| formula | system | functional | remark | ¹⁷O quadrupolar coupling constant C_Q [MHz] | electric field gradient asymmetry parameter |
|---|---|---|---|---|---|
| amorphous InGaZnO4 (cooled at 3 K/ps) | O atom (bonded to 1 Ga and 2 Zn; 2.00 Å from the defect) at interstitial H (charge +1; as a hydroxyl; nearest metals Zn at 2.4 Å, In at 2.6 Å, In at 2.7 Å, Zn at 2.9 Å and Zn at 3.0 Å) | r²SCAN | such values missed their lab check; a learned potential made the glass | 4.44 | 0.38 |